Compound, Symmetry, Theory, E_form [eV per atom]
LiCaPt₂Cd, Pmmn, r²SCAN, -0.72
VOsSb, F4̄3m, r²SCAN+rVV10, -0.16
ThCo₂Ge₂, I4/mmm, r²SCAN, -0.57
Ti₂NiAl₇, I4/mmm, r²SCAN, -0.49
Li₃MnGaO₄, P4̄2c, r²SCAN, -2.01
TaI₄Br, Pmmn, r²SCAN+rVV10, -0.56
Bi₂Sc₂Hf₃S₁₂, C2/m, r²SCAN+rVV10, -1.51
Be₃(SO₄)₂Cl₂, Fdd2, HSE, -1.80
SrTa2O3(BO3)2, R32, r²SCAN, -3.03
KCu₂VSe₄, Ama2, r²SCAN+rVV10, -0.80
La2Rh7Ge3, P-6m2, r²SCAN, -0.71
Hf₅Nb₃Te₄, P4mm, r²SCAN+D4, -0.55